DFT results

Within DFT-PBEsol, the (11-20) surface of rhombohedral Sc2Zr3Zn2 (space group R3m, no. 160) (thickness t = 4.8 Å) is found to have a surface energy of 1.51 J/m2.
The (100) surface of tetragonal IrRh3 (space group I4/mmm, no. 139) (thickness t = 5.7 Å) was studied in r²SCAN+SOC, where its surface energy equals 2.74 J/m2.
Within WC, the (010) surface of orthorhombic LaCuO3 (space group Pbcm, no. 57) (thickness t = 6.3 Å) (remark: doubtful: it includes the strain energy of another functional's geometry) is found to have a surface energy of 1.15 J/m2.
The (010) surface of orthorhombic Pu (space group Fddd, no. 70) (thickness t = 12.4 Å) was studied in DFT (r2SCAN), where its surface energy equals 2.09 J/m2.
Within DFT-PBEsol, the (001) surface of orthorhombic MgScGa (space group Pnma, no. 62) (thickness t = 12.4 Å) is found to have a surface energy of 1.33 J/m2.
The (110) surface of monoclinic BaAuO2 (space group C2/m, no. 12) (thickness t = 14.7 Å) was studied in DFT-PBEsol, where its surface energy equals 1.02 J/m2.
The (101) surface of tetragonal Ti5GaSb2 (space group I4/mcm, no. 140) (thickness t = 11.5 Å) was studied in DFT (r2SCAN), where its surface energy equals 1.66 J/m2.
Within LDA+U, the (100) surface of orthorhombic VBiO3 (space group Pnma, no. 62) (thickness t = 5.6 Å) (remark: doubtful: it includes the strain energy of another functional's geometry) is found to have a surface energy of 1.64 J/m2.
The (010) surface of monoclinic Mg2TaN3 (space group C2/m, no. 12) (thickness t = 4.6 Å) was studied in DFT-PBEsol, where its surface energy equals 3.60 J/m2.
The (010) surface of monoclinic BaPbHgO2Br2 (space group Cm, no. 8) (thickness t = 10.3 Å) was studied in DFT-PBEsol, where its surface energy equals 0.35 J/m2.
Within N12, the (100) surface of orthorhombic BaAg5Zn2 (space group Immm, no. 71) (thickness t = 10.4 Å) (remark: doubtful: it includes the strain energy of another functional's geometry) is found to have a surface energy of 0.63 J/m2.
Within MEAM (force field), the (311) surface of L12 PdCu3 (thickness t = 6.6 Å) is found to have a surface energy of 1.53 J/m2.
The (110) surface of GaSn2Bi (space group I-42d) (9.1 Å film) was studied in mBEEF (remark: doubtful: it includes the strain energy of another functional's geometry), where its surface energy equals 0.54 J/m2.
Within HISS+SOC, the (11-20) surface of rhombohedral Ba2AuP (space group R3m, no. 160) (thickness t = 9.1 Å) (remark: doubtful: it includes the strain energy of another functional's geometry) is found to have a surface energy of 0.39 J/m2.
Within DFT-PBEsol, the (100) surface of tetragonal CaNiSi3 (space group I4mm, no. 107) (thickness t = 4.0 Å) is found to have a surface energy of 1.24 J/m2.
The (001) surface of monoclinic Ni3In4 (space group C2/m, no. 12) (thickness t = 4.9 Å) was studied in DFT-PBEsol, where its surface energy equals 1.09 J/m2.